{"formula": "MnCo2Al3", "sg": "P4/mmm", "case": "(110) surface, 4.0 Å film", "xc": "r2SCAN", "theoretical VBM–CBM gap [eV]": 0.00}
{"formula": "Al3PAs2", "sg": "P63mc", "case": "(10-10) surface, 3.4 Å film", "xc": "r²SCAN+D3(BJ)", "ionization potential [eV]": 5.87}
{"formula": "CsTlTe", "sg": "P3m1, trigonal", "xc": "LDA", "directional harmonic mean hole mass ⟨1/m_h*⟩⁻¹ [m_0]": 1.079, "polycrystalline shear modulus in the Voigt-Reuss-Hill approximation [GPa]": 6.78, "VRH Young's modulus [GPa]": 18.26, "elastic modulus C11 [GPa]": 31.79, "elastic modulus C12 [GPa]": 12.29}
{"formula": "(110)-oriented LaZnAl surface", "sg": "C2/m, monoclinic", "case": "3.9 Å slab", "xc": "PBEsol", "surface formation energy [J/m2]": 1.36}
{"formula": "Ag2Te3Mo3O16", "sg": "C2", "case": "neutral O vacancy (site 6 of 8), 24-atom cell", "xc": "PBEsol", "net spin magnetisation per cell [μB]": 2}
{"formula": "rocksalt scandium monoselenide", "case": "Ta at the Sc position (Ta(Sc)), 1 out of 16", "xc": "r²SCAN-L", "remark": "doubtful: it includes the strain energy of another functional's geometry", "substitutional energy [eV]": 3.41}
{"formula": "Li₄SrAs₂", "sg": "R3̄m, rhombohedral", "xc": "PBEsol", "formation energy from the elements [eV/atom]": -0.87}
{"formula": "(112̄0)-oriented RuCoNi₂ surface", "sg": "P6̄m2, hexagonal", "case": "7.6 Å slab", "xc": "PBEsol", "average nearest-neighbor distance [Å]": 2.398, "slab thickness between the outermost nuclei [Å]": 6.308, "min. internuclear distance [Å]": 2.327}
{"formula": "(001)-oriented MnSe₂O₅ surface", "sg": "C2/c, monoclinic", "case": "5.1 Å slab", "xc": "HSE06", "ionization potential [eV]": 6.36}
{"formula": "Ir4Ni", "sg": "R-3m", "case": "(10-11) surface, 7.0 Å film", "xc": "r2SCAN", "vacuum work function [eV]": 5.19}
{"formula": "Ag₆Al", "sg": "R3̄, rhombohedral", "xc": "LAK", "average DOS within approximately ±0.4 eV of the Fermi level [states/eV per atom]": 0.269}
{"formula": "Cr₄AuGaC₂", "sg": "P6̄m2, hexagonal", "case": "B at the C position (B(C)), 1 out of 8", "xc": "r2SCAN", "remark": "doubtful", "lattice parameter a [Å]": 2.914, "unit-cell edge length c [Å]": 12.84, "⟨d_NN⟩ (dopant site, 6-fold coordination) [Å]": 2.020, "ΔV/V (per-atom volumes) [%]": 4.302}